{"compound": "Hf2PSe2", "space_group": "R-3m", "method": "rVV10", "formation energy from the elements [eV per atom]": -1.24}